silicon (110) passivated with hydrogen except at the sites involved, reaction SnH3* + H* → SnH2* + H2(g) (elimination from an adsorbed fragment; the group's H leaves with the other site's H) at two bonded surface atoms (Ge-SnH3 and Ge-H), calculated in a cell of 1.25 square nanometers by HSE06-D3(BJ)//r2SCAN+rVV10 with a CCSD(T) cluster correction (remark: not checked against measurements; the path's product lies well above the lowest) → energy of the separated products relative to the initial state 1.60 eV, ΔE_rxn to the adsorbed products, prior to product desorption 1.50 eV, desorption energy E_des of the gaseous product 0.09 eV
the reaction HCOOH* → HCO* + OH* on Ru(10-15) precovered with 5.9 C2H5 per nm², 1.35 nm² cell by r2SCAN+rVV10//rev-vdW-DF2 (remark: not checked against measurements; the layer rearranges into a higher form than its reference, and a lower one may exist; the layer rearranges into a lower form than its reference; the layer has a lower arrangement that the search missed; the search may have missed a lower arrangement of the layer) → reaction energy with each species adsorbed separately -0.82 eV
amorphous SnO2, reaction Sn-O + HBr → Sn-Br + H-O of one molecule with one Sn-O bond, mean over 3 typical bonds by PBE0-D3(BJ) on r2SCAN+rVV10 geometries (remark: the same calculation in r2SCAN+rVV10 missed its lab check on reaction energies; a learned potential made the glass; the search is unsure in glasses with a metal; many such bonds gave no path; at some sites it includes a lasting rearrangement of the glass) → energy of reaction from the separated gas molecule and glass, negative when energetically favored 1.88 eV
hydrogenated amorphous silicon carbonitride (a-SiCN:H, 21 at.% H, Si46N32C26H28 cell), reaction Si-H + HCl → Si-Cl + H2 of one molecule with one Si-H bond, cleavage of one 1.49 Å bond chosen for a low-lying transition state, between an attacked Si bonded to 1 H and 3 C and a leaving H bonded to 1 Si by r2SCAN+rVV10 (remark: this method missed its lab check on reaction energies; the glass is a bond-switching model; this glass's gap and easiest reactions may be those of defects) → reaction energy ΔE (from the isolated molecule and bare glass, byproduct released as gas, negative if favorable) -1.02 eV
the reaction NH2NH* → NHNH* + H* on Rh(100) by RPBE//rev-vdW-DF2 (remark: not checked against measurements) → reaction energy with each species adsorbed separately -0.63 eV
surface reaction NH3_ads → NH2_ads + H_ads on Ir(111) with 1.9 × 10¹⁴ cm⁻² of preadsorbed CH2CHCH2, 1.03 nm² of surface per periodic cell by rev-vdW-DF2 (remark: not checked against measurements) → reaction energy with each species adsorbed separately 0.23 eV
3C-SiC(001)-2×1, otherwise covered with H, reaction SiCl2(g) → SiCl2* (addition to dangling bonds; the Si atom bridges the two sites) at the two atoms of one dimer (bare Si and bare Si), cell cross-section 1.52 nm² parallel to the surface by RPBE//r2SCAN+rVV10 (remark: not checked against measurements) → reaction energy relative to the separated reactants -1.69 eV
W(110) clean surface, reaction W(CO)6 → W(CO)5* + CO* (dissociative adsorption), cell cross-section 1.13 nm² parallel to the surface by rev-vdW-DF2//r2SCAN+rVV10 (remark: not checked against measurements) → energy of the product at the best site found, relative to the separated reactants -5.39 eV
surface decomposition of SiF2CH3* to SiFCH3* + F* on the Si termination of Mo5Si3(110) by RPBE//rev-vdW-DF2 (remark: not checked against measurements) → reaction energy with each species adsorbed separately 0.02 eV
glassy Hf2Si2O5N2, reaction Hf-N + H2 → Hf-H + H-N of one molecule with one Hf-N bond, local environment of one typical 2.22 Å bond: 3 O and 4 N around the attacked Hf, 4 Hf around the leaving N, whose remaining bonds make 94°, 112° and 113° with that bond by PBE0-D3(BJ) on r2SCAN+rVV10 geometries (remark: the same calculation in r2SCAN+rVV10 missed its lab check on reaction energies; a learned potential made the glass; other bonds change too; the search is unsure in glasses with a metal; the attacked bond doesn't fully break; includes a lasting rearrangement of the glass) → energy of reaction from the separated gas molecule and glass, negative when energetically favored 1.26 eV
glassy GeSe, reaction Ge-Ge + H2 → Ge-H + H-Ge of one molecule with one Ge-Ge bond, at one 2.52 Å bond picked as typical, with the attacked Ge bonded to 4 Ge, and the leaving Ge to 2 Se and 2 Ge at angles of 85°, 114° and 120° to the bond by r2SCAN on r2SCAN+rVV10 geometries (remark: the same calculation in r2SCAN+rVV10 missed its lab check on reaction energies; a learned potential made the glass; other bonds change too) → energy of reaction from the separated gas molecule and glass, negative when energetically favored 0.96 eV
the reaction Mo(OH)Cl4* + H* → MoCl4* + H2O* on Mo/N-terminated β-Mo2N(001) by r2SCAN+rVV10//rev-vdW-DF2 (remark: this method puts whole depositions too far uphill; may include the slab's own magnetism) → reaction energy with each species adsorbed separately 0.30 eV
glassy La2Hf2O7, reaction La-O + H2O → La-OH + H-O of one molecule with one La-O bond, minimum over the sampled bonds of this type by r2SCAN on r2SCAN+rVV10 geometries (remark: the same calculation in r2SCAN+rVV10 missed its lab check on reaction energies; a learned potential made the glass; the search is unsure in glasses with a metal; the attacked bond doesn't fully break; the energy may include a settling of the glass) → energy of reaction from the separated gas molecule and glass, negative when energetically favored -1.55 eV
reaction Al(dmap)* → Al* + dmap* on Al-terminated NiAl(100), dmap: 1-dimethylamino-2-propoxide by optB88-vdW//rev-vdW-DF2 (remark: this method puts whole depositions too far uphill) → reaction energy with each species adsorbed separately -0.35 eV
*SiClF3 → *SiClF2 + *F on the Co/Si-terminated CoSi2(110) facet by optB88-vdW//rev-vdW-DF2 (remark: not checked against measurements) → reaction energy with each species adsorbed separately -0.44 eV
reaction TaCp(NH)(CO)* → TaCp(NH)* + CO* on N-terminated ε-TaN(10-11) by RPBE//rev-vdW-DF2 (remark: this method puts whole depositions too far uphill) → reaction energy with each species adsorbed separately 0.59 eV
Me-amd ligand loss from adsorbed Al(Me-amd) on Cu(111), with both fragments staying adsorbed, Me-amd: N,N'-dimethylacetamidinate by optB88-vdW//rev-vdW-DF2 (remark: this method puts whole depositions too far uphill) → reaction energy with each species adsorbed separately 1.47 eV
CH2CHCCH* → CH2CHCC* + H* on the Si/Ti-terminated C54-TiSi2(131) surface (lattice parameters a < b < c) by rev-vdW-DF2 (remark: not checked against measurements) → reaction energy with each species adsorbed separately 0.32 eV
reaction Ni(tmeda)Cl2* → NiCl2* + tmeda* on Al-terminated Ni2Al3(10-11), tmeda: tetramethylethylenediamine by optB88-vdW//rev-vdW-DF2 (remark: this method puts whole depositions too far uphill) → reaction energy with each species adsorbed separately -0.13 eV
the reaction C2H2* → CHC* + H* on Al/Ir-terminated IrAl(110) precovered with 15.6 Al per nm², 1.02 nm² cell by optB88-vdW//rev-vdW-DF2 (remark: not checked against measurements) → reaction energy with each species adsorbed separately 0.88 eV
the reaction CH2N* → HCN* + H* on Al-terminated θ-CuAl2(001) precovered with 8.2 N per nm², 1.46 nm² cell by RPBE//rev-vdW-DF2 (remark: not checked against measurements; the surface itself rearranges; the layer rearranges into a higher form than its reference, and a lower one may exist; the layer rearranges into a lower form than its reference; the layer has a lower arrangement that the search missed; the search may have missed a lower arrangement of the layer; may include a further rebuilding of the surface) → reaction energy with each species adsorbed separately 0.74 eV
reaction AlCpCl* → Al(Cp)* + Cl* on Al-terminated D023-ZrAl3(110) by rev-vdW-DF2 (remark: this method puts whole depositions too far uphill) → reaction energy with each species adsorbed separately -0.03 eV
SiH2I2(ad) → SiH2I(ad) + I(ad) on Ni/Si-terminated NiSi(111) precovered with PF3 at 2.6 × 10¹⁴ cm⁻², 1.16 nm² of surface per periodic cell by rev-vdW-DF2 (remark: not checked against measurements; it may split as it lands) → reaction energy with each species adsorbed separately -1.54 eV
reaction Ru(acac)2(CO)2* → Ru(acac)2(CO)* + CO* on Al-terminated RuAl(100), acac: acetylacetonate by optB88-vdW//rev-vdW-DF2 (remark: this method puts whole depositions too far uphill) → reaction energy with each species adsorbed separately -0.55 eV